Simulation summary

Cu at the Σ11 (113)[1-10] symmetric tilt grain boundary in bcc Mo, substituting for Mo, 3.04 solute atoms per nm²; LAK + Landauer transport (remark: the same calculation in r2SCAN missed its lab check on pure metals' clean boundaries; may not be converged); solute-induced increase in specific grain boundary resistance: 0.29 fΩ m²; RA product: 1.20 fΩ m²; mean reflection coefficient for electrons: 58.5 %; Landauer conductance per unit area: 0.4876 ×10¹⁵ S/m²
fcc Cu Σ7 (111) twist boundary with B, interstitial, 2.58 solute atoms per nm²; PBEsol + Landauer transport (remark: the same calculation in r2SCAN missed its lab check on pure metals' clean boundaries; the solute changed the boundary's structure; may not be converged); solute-induced increase in specific grain boundary resistance: 0.131 fΩ m²; RA product: 0.237 fΩ m²; mean reflection coefficient for electrons: 20.9 %; Landauer conductance per unit area: 0.8819 ×10¹⁵ S/m²
Cl solute at the (11-23)[1-100] STGB in hcp Ru, substituting for Ru, 3.63 solute atoms per nm²; r2SCAN + Landauer transport (remark: this method missed its lab check on pure metals' clean boundaries; the solute changed the boundary's structure; may not be converged); solute-induced increase in specific grain boundary resistance: 0.151 fΩ m²; RA product: 0.800 fΩ m²; mean reflection coefficient for electrons: 58.2 %; Landauer conductance per unit area: 0.7275 ×10¹⁵ S/m²
Zn substituting for Al at the Σ5 (310)[001] symmetric tilt grain boundary in L12 Al3Sc, 1.89 solute atoms per nm²; r2SCAN + Landauer transport (remark: this method missed its lab check on pure metals' clean boundaries; may not be converged); solute-induced increase in specific grain boundary resistance: 0.060 fΩ m²; RA product: 1.85 fΩ m²; mean reflection coefficient for electrons: 51.7 %; Landauer conductance per unit area: 0.2791 ×10¹⁵ S/m²
Ru impurity in a Σ5(001) twist boundary of FCC Rh, substituting for Rh, 1.38 solute atoms per nm²; LAK + Landauer transport (remark: the same calculation in r2SCAN missed its lab check on pure metals' clean boundaries; may not be converged); solute-induced increase in specific grain boundary resistance: 0.014 fΩ m²; RA product: 0.389 fΩ m²; mean reflection coefficient for electrons: 48.3 %; Landauer conductance per unit area: 1.241 ×10¹⁵ S/m²
Si impurity in a Σ3(110) twist boundary of BCC W, substituting for W, 4.69 solute atoms per nm²; LAK + Landauer transport (remark: the same calculation in r2SCAN missed its lab check on pure metals' clean boundaries; the functionals differ widely on the added resistance; may not be converged); solute-induced increase in specific grain boundary resistance: -0.27 fΩ m²; RA product: 1.80 fΩ m²; mean reflection coefficient for electrons: 55.7 %; Landauer conductance per unit area: 0.3095 ×10¹⁵ S/m²
Co substituting for Ru at the Σ7 (321)[-111] symmetric tilt grain boundary in CsCl-type RuAl, 3.0 solute atoms per nm²; LDA + Landauer transport (remark: the same calculation in r2SCAN missed its lab check on pure metals' clean boundaries; the functionals differ widely on the added resistance; what a magnetic solute adds depends strongly on the functional; the functionals differ on the solute's moment; may not be converged; its magnetic state is unsure); solute-induced increase in specific grain boundary resistance: -0.21 fΩ m²; RA product: 0.857 fΩ m²; mean reflection coefficient for electrons: 54.0 %; Landauer conductance per unit area: 0.6299 ×10¹⁵ S/m²
Mg impurity in a Σ5(001) twist boundary of FCC Ir, substituting for Ir, 1.35 solute atoms per nm²; PBEsol + Landauer transport (remark: the same calculation in r2SCAN missed its lab check on pure metals' clean boundaries; may not be converged); solute-induced increase in specific grain boundary resistance: 0.089 fΩ m²; RA product: 0.690 fΩ m²; mean reflection coefficient for electrons: 58.5 %; Landauer conductance per unit area: 0.8475 ×10¹⁵ S/m²
Mg_Ni substitution at the Σ3 (111)[1-10] STGB in CsCl-type NiAl, 3.52 solute atoms per nm²; PBEsol + Landauer transport (remark: the same calculation in r2SCAN missed its lab check on pure metals' clean boundaries; the solute changed the boundary's structure; may not be converged); solute-induced increase in specific grain boundary resistance: 0.195 fΩ m²; RA product: 0.875 fΩ m²; mean reflection coefficient for electrons: 48.7 %; Landauer conductance per unit area: 0.5568 ×10¹⁵ S/m²
Mn on the Si site at the (111) twin boundary in MnP-type NiSi, 2.63 solute atoms per nm²; LDA + Landauer transport (remark: the same calculation in r2SCAN missed its lab check on pure metals' clean boundaries; the solute hardly binds there; the solute's site lies off the boundary plane; the solute changed the boundary's structure; what a magnetic solute adds depends strongly on the functional; may not be converged); solute-induced increase in specific grain boundary resistance: 0.31 fΩ m²; RA product: 1.75 fΩ m²; mean reflection coefficient for electrons: 52.2 %; Landauer conductance per unit area: 0.2980 ×10¹⁵ S/m²